Simulation summary

r²SCAN run on Ba3MgAu3 [C2/m, monoclinic], (201) face finished: work function Φ = 2.3 eV
r2SCAN+rVV10 run on Cs2Au3Br [P-3m1], (01-13) surface finished: work function Φ = 2.9 eV